Task: estimate the transition-state theory on rev-vdW-DF2//r²SCAN+rVV10 result for the reaction O-AlMe2* + Me2NNH2 → O-AlMe(NHNMe2)* + CH4 (co-reactant's ligand exchange; following O-H* + AlMe3 → O-AlMe2* + CH4; the grafted Al is bonded to one O and one OH of the surface) on (101) surface of α-cristobalite SiO2 with 4.9 Q³ silanols per nm² (calculated in a cell of 1.63 square nanometers) (remark: r2SCAN+rVV10 missed its lab check on barriers).
Answer: log10(kf/s⁻¹) at 100 °C starting from the adsorbed pre-reaction complex 3.6, log10(kf/s⁻¹) at 200 °C starting from the adsorbed pre-reaction complex 5.3, log10(kf/s⁻¹) at 300 °C starting from the adsorbed pre-reaction complex 6.4 and log10(kf/s⁻¹) at 400 °C starting from the adsorbed pre-reaction complex 7.2

Task: estimate the binary-encounter-Bethe (BEB) theory on G0W0 levels//ωB97X-D3(BJ) result for gaseous 1-C6H12 (name: 1-hexene) (remark: this method missed its lab check).
Answer: maximum of the total ionization cross section σ_ion(E) for electron collisions 17.0 Å²

Q: What does r²SCAN-D4//ωB97X-D3(BJ) give for gaseous SeH(NEt2) (name: (diethylamido)hydridoselenium) (remark: not checked against measurements)?
A: The first vertical ionization energy is 8.50 eV, the AEA to a weakly bound anionic complex of fragments is 0.81 eV and the VDE (fragmented anion, loosely held together) is 2.58 eV.

Q: What does RPBE ΔSCF on r²SCAN+rVV10 geometries give for a surface W atom (bonded to H and 10 W, and to C of the adsorbate; level with the adsorbate-free surface's top heavy atom; one of 2 alike) beside intact adsorbed tricarbonyl(1,3-cyclohexadiene)ruthenium on pristine tungsten (110) substrate (coverage 0.88 × 10¹⁴ cm⁻²) (remark: its lab check passed, but had no case like this; partly dissociated, with a bond stretched by over 18%)?
A: The W 4f7/2 BE (vs. EF, one-point calibration to experiment) is 31.17 eV and the W 4f7/2 chemical shift referenced to the substrate's own W 4f7/2 line is -0.22 eV.

Task: estimate the DD-r²SCAN result for Ti on Hf's site next to interstitial N in monoclinic HfO2 (space group P21/c) (net spin 0 μB at charge -1 and 1 μB at charge -2, in a metastable form at charge -2) (remark: one charge is never the lowest (negative U); one vibration describes it poorly; such barriers missed their lab check, and real ones can be far lower).
Answer: classical e⁻ capture barrier (CCD curve crossing, q_initial = -1) 0.43 eV and Marcus-theory energy barrier to electron capture, initial charge -1 0.20 eV

Q: What does HSE06 (partly with r²SCAN force constants) + T-matrix give for F on Te's site in ZnTe (space group F-43m) (charge +1, F relaxed off the site) (remark: not checked against measurements; the defect's scattering is probably a little low; a charged defect's resonance can depend on the cell's size)?
A: The lowest phonon scattering resonance frequency (sharp or broad) from phase-shift analysis is 2.4 THz.

Task: estimate the RPBE//r²SCAN+rVV10 result for the etch reaction LiF(s) + en(g) → LiF(en)(g) (en = ethylenediamine) of bulk LiF (space group Fm-3m) (remark: only r2SCAN+rVV10 has a lab check's verdict).
Answer: energy change of the overall reaction per etched atom 1.22 eV

Task: estimate the harmonic transition-state theory on optB88-vdW//rev-vdW-DF2 result for MoO2Cl2(ads) → MoOCl2(ads) + O(ads) on Si-terminated tetragonal MoSi2(112), CH3-precovered at 6.5 nm⁻² (1.24 nm² of surface per periodic cell) (remark: the same calculation in rev-vdW-DF2 missed its lab check on clean surfaces' barriers; the layer has a lower arrangement that the search missed; the surface itself rearranges; the layer rearranges into a higher form than its reference, and a lower one may exist; may include a further rebuilding of the surface; may be too fast, as any rise to the separated fragments isn't counted).
Answer: log10 of the reactive uptake coefficient at 300 °C, excluding site blocking by the layer 0.0

Q: What does TASK on r²SCAN geometries give for In2O3 (cubic, Ia-3) with 6.25% P occupancy of the In sublattice (1.9×10²¹ cm⁻³) (ordered array of neutral impurities, 6 nearest-neighbor O, pure host's r2SCAN lattice, local symmetry 2, spin-orbit coupling neglected) (remark: not checked against measurements; the host is distorted throughout the cell)?
A: The height of the Fermi level above the conduction band bottom in the undoped crystal with the same free-electron density and a uniform neutralising background is 2.258 eV.

Q: What does PBEsol give for the band of the skeletal bend at N bonded to two C and Hf (mixed with the skeletal bend at Hf bonded to five N; 3 modes per cell) at the reacting site after the step N-H* + Hf(NEtMe)4 → N-Hf(NEtMe)3* + HNEtMe on β-Si3N4(0001) with 6.0 NH2/nm² and 6.0 NH/nm² (cell covering 1.5 square nanometres) (remark: not checked against measurements; the product may have lower forms; rough, from few k-points)?
A: The IR intensity per cell summed over both in-plane directions is 110 km/mol.

Q: What does r²SCAN+rVV10 give for the short-circuited Ru(0001)/Pca2_1-Hf0.5Zr0.5O2(111)/Ru(0001) heterostructure (6 cation planes thick, ordered alloy, hcp Ru strained to fit the film, abrupt single-domain model, polarization counted from cubic fluorite, polarized from bottom to top, with one O vacancy just under cation plane 2 from the bottom (by its place in the cubic fluorite), on a site that is threefold in the bulk, one per 45 Å², neutral cell) (remark: not checked against measurements; includes a local reversal of the film's polarization; the defect may be spread over several sites; includes a slide or shear of the stack)?
A: The vacancy formation energy E_f (O2 reference at 0 K, no correction) is 5.25 eV.

Task: estimate the PBEsol result for grain boundary diffusion of O along the Σ5 (210)[001] symmetric tilt grain boundary in fcc Cu (remark: the same calculation in r2SCAN missed its lab check).
Answer: Em(O_i) along [001] 0.36 eV and Em(O_i) along [1-20] 0.68 eV